r2SCAN+rVV10 run on Si dangling bond bonded to two O atoms and one Si atom near the interface between SiO2 and Si(110), 1.4 Å into the amorphous SiO2 from interface 1, total charge 0, reaction: Si-F + H2O → Si-OH + HF (remark: one path at one site in one model; a route with other bond changes is lower; not checked against measurements) finished: saddle-point energy measured from the neutral passivated site and a gas-phase H2O molecule at infinite separation = 1.18 eV